Calculated properties

r2SCAN+U predicts that TlRuO$_4$ [P$\bar{1}$, triclinic] has a density of 8.32 g/cm³ and an energy above competing phases of 53 meV/atom. r2SCAN gives HfCu$_2$ [I4/mmm, tetragonal] (no spin) a density of 11.40 g/cm³, a cohesive energy of 4.84 eV/atom and a states at Fermi level of 0.467 per eV per atom. r2SCAN predicts that ScMoO$_2$ [P$\bar{3}$, trigonal] has a density of 6.03 g/cm³, an energy above competing phases of 185 meV/atom, a cohesive energy of 6.46 eV/atom and a states at Fermi level of 0.20 per eV per atom. r2SCAN gives BeSiO3 [R-3c] a density of 3.88 g/cm³, an energy above competing phases of 268 meV/atom and a cohesive energy of 6.14 eV/atom. r2SCAN predicts that AlB$_3$C$_3$ [P2$_1$/c, monoclinic] has a density of 2.46 g/cm³, an energy above competing phases of 64 meV/atom and a cohesive energy of 6.50 eV/atom. r2SCAN predicts that Li$_2$Zn$_3$P$_2$H$_2$ [I$\bar{4}$2d, tetragonal] has a density of 3.56 g/cm³, an energy above competing phases of 132 meV/atom and a cohesive energy of 2.42 eV/atom. r2SCAN gives CuGaO [C2/m, monoclinic] a density of 7.24 g/cm³, an energy above competing phases of 64 meV/atom, a cohesive energy of 4.33 eV/atom and a states at Fermi level of 0.12 per eV per atom. r2SCAN gives VSi$_6$C$_6$HS$_2$ [P3m1, trigonal] a density of 3.13 g/cm³, an energy above competing phases of 62 meV/atom, a cohesive energy of 5.82 eV/atom and a states at Fermi level of 0.07 per eV per atom. r2SCAN+rVV10 predicts that CuInXeBr$_4$ [P2/c, monoclinic] has a density of 4.09 g/cm³, an energy above competing phases of 72 meV/atom and a cohesive energy of 2.44 eV/atom. r2SCAN predicts that SrTiO [Ibam, orthorhombic] has a density of 4.83 g/cm³, an energy above competing phases of 80 meV/atom, a cohesive energy of 5.03 eV/atom and a states at Fermi level of 0.34 per eV per atom. r2SCAN predicts that V$_3$Fe$_5$Zn$_2$ [R$\bar{3}$m, rhombohedral] has a density of 7.38 g/cm³, an energy above competing phases of 120 meV/atom, a cohesive energy of 4.03 eV/atom and a states at Fermi level of 1.02 per eV per atom. r2SCAN+rVV10 predicts that Ga$_3$SbSe$_3$ [R3m, rhombohedral] has a density of 5.28 g/cm³, an energy above competing phases of 65 meV/atom and a cohesive energy of 3.37 eV/atom. r2SCAN gives Au$_2$GaSi$_2$ [P2$_1$/m, monoclinic] a density of 8.98 g/cm³, an energy above competing phases of 18 meV/atom, a cohesive energy of 3.88 eV/atom and a states at Fermi level of 0.21 per eV per atom. r2SCAN gives Mo2SiO5 [P-62m] a density of 5.19 g/cm³, an energy above competing phases of 110 meV/atom and a cohesive energy of 5.98 eV/atom. r2SCAN+U+rVV10 gives CrTiF8 [Cmm2, No. 35] a density of 3.55 g/cm³ and an energy above competing phases of 18 meV/atom. r2SCAN gives CaIn$_2$O$_4$ [Cmcm, orthorhombic] a density of 6.26 g/cm³ and a cohesive energy of 4.86 eV/atom. r2SCAN predicts that W$_2$Ge [P$\bar{1}$, triclinic] has a density of 13.47 g/cm³, an energy above competing phases of 126 meV/atom, a cohesive energy of 6.48 eV/atom and a states at Fermi level of 0.27 per eV per atom. r2SCAN gives NbCoC [P4/mmm, tetragonal] a density of 7.60 g/cm³, a cohesive energy of 6.47 eV/atom and a states at Fermi level of 0.528 per eV per atom. r2SCAN predicts that FePtSi$_2$ [Pmc2$_1$, orthorhombic] has a density of 9.57 g/cm³, a cohesive energy of 5.37 eV/atom and a states at Fermi level of 0.445 per eV per atom. r2SCAN+rVV10 predicts that PtO(SeO$_4$) [P$\bar{1}$, triclinic] has a density of 7.08 g/cm³, an energy above competing phases of 130 meV/atom and a cohesive energy of 3.81 eV/atom. r2SCAN predicts that Hf$_2$FeAl$_3$ [P6$_3$/mmc, hexagonal] has a density of 8.35 g/cm³, an energy above competing phases of -13 meV/atom, a cohesive energy of 5.19 eV/atom and a states at Fermi level of 0.55 per eV per atom. r2SCAN gives Ca2Cu5N3 [Amm2] a density of 5.58 g/cm³, an energy above competing phases of 54 meV/atom, a cohesive energy of 4.14 eV/atom and a states at Fermi level of 0.24 per eV per atom. r2SCAN+U predicts that Ca$_4$NiO$_5$ [Immm, orthorhombic] has a density of 3.86 g/cm³ and an energy above competing phases of 70 meV/atom. r2SCAN gives Ta$_3$Pt$_4$C [P6$_3$/m, hexagonal] a density of 18.53 g/cm³, an energy above competing phases of 214 meV/atom, a cohesive energy of 7.35 eV/atom and a states at Fermi level of 0.61 per eV per atom.